Simulation summary

Task: estimate the HISS result for V_Ga close to the coherent Al₀.₂₅Ga₀.₇₅N/GaN(0001) heterointerface, Al₀.₂₅Ga₀.₇₅N strained to GaN (4.2 Å into the Al0.25Ga0.75N from interface 1, the Ga face, (0001), of GaN against Al0.25Ga0.75N) (remark: one site in one model; a metastable level in HSE06; the defect moves or rebonds away from this site; a broken-symmetry spin state; the same calculation in HSE06 missed its lab check).
Answer: thermodynamic charge-state transition energy (+2/+1) from the valence band top of GaN 0.39 eV

Q: What does HSE06 ΔSCF on r²SCAN geometries give for a Ga atom (neighbours O at 1.84, 1.86 and 1.87 Å; H at 1.62 Å; nearest metal Zn at 3.04 Å; 1.62 Å from the defect) at an O vacancy holding one H (charge -1; as H on metal; the missing O was bonded to 2 Ga and 1 Zn; nearest metals Ga at 1.6 Å, Zn at 2.0 Å, Ga at 2.9 Å, Zn at 3.0 Å and Zn at 3.3 Å) in amorphous Ga-Zn-O with Ga:Zn = 1:5 (remark: not checked against measurements; a learned potential made the glass; metals trap two of the electrons, and in HSE06 such forms are almost never as stable as charge +1; without the cell's charged background, about 0.2 eV higher per unit of positive charge)?
A: The XPS chemical shift ΔE_b of the Ga 2p level relative to its mean in the defect-free film is 0.49 eV.